In the lab, ZrTiO4 (Pbcn) shows a formation enthalpy of -2024.1 kJ/mol (298 K). SevenNet-0 (machine-learned potential) predicts that ordered Zr$_{0.5}$Ti$_{0.5}$O$_2$ [P2$_1$] has a formation energy of -3.2 eV/atom.

vdW-DF2 predicts that W$_3$NbS$_7$Se [Cm] has a density of states within about 0.4 eV of the Fermi level of 0.237 states/eV per atom.

MACE-MPA-0 (machine-learned potential) predicts that rutile tin dioxide [P4$_2$/mnm] (under biaxial strain of +2% in the (001) plane, other dimensions fixed) has an energy relative to the unstrained cell of 10.48 meV/atom and a mean in-plane stress, positive in tension of 6.340 GPa.

GGA-PBEsol gives In3GaTe2Se2 [C2] (+1.5% biaxial strain in the (010) plane) a longest distance from Ga to its first shell of neighbours of 2.659 Å and a strain normal to the (010) plane of -1.077 %.

PET-OMat-S (machine-learned potential) predicts that Al$_5$Co$_4$Au [Cm] has a formation energy of -0.3 eV/atom.

optB88-vdW gives NbWMo [Fmm2] (+3.6% biaxial strain in the (001) plane) a density of states within about 0.2 eV of the Fermi level of 0.525 states/eV per atom and a mean Fermi velocity of 7.704 10⁵ m/s.

GGA-PBE predicts that an isolated sheet of SnSSe has a lattice constant a of 3.779 Å, a mean distance to the nearest neighbour of 2.654 Å and a height between the outermost atoms of 3.072 Å.

GGA-PBE predicts that tetragonal Na4AsBr [I4/mmm, #139] (under biaxial strain of -3% in the (001) plane) has a strain normal to the (001) plane of 0.706 %.

LDA predicts that RbPbBr3 [Pm-3m] (at 2 GPa) has a lowest optical phonon at the zone centre (negative if imaginary) of -39.65 cm⁻¹.

GGA-PBEsol gives Mn$_3$MgTe$_4$ [P$\bar{4}$m2] a formation energy of -0.2 eV/atom.

GGA-PBE gives Mn$_2$MgSe$_3$ [Cmcm] (+3% (001) biaxial strain) a largest spin moment on one atom of 4.064 μB, an energy relative to the unstrained cell of 12.89 meV/atom and a mean in-plane stress, positive in tension of 3.426 GPa.

r²SCAN gives antiperovskite lithium oxybromide [Pm$\bar{3}$m] a lowest optical phonon at the zone centre (negative if imaginary) of 165.6 cm⁻¹.